{"formula": "Ir1 Rh8 Ru2 V1", "sg": "#25", "xc": "r2SCAN", "elastic shear modulus [GPa]": 131, "Young's modulus E [GPa]": 343}
{"formula": "O4 Pb1 Pt2", "sg": "#2", "xc": "r²SCAN+rVV10", "density ρ [g/cm3]": 12.00, "cohesive energy (E_coh) [eV per atom]": 4.72, "DOS(E_F) [per eV per atom]": 0.32}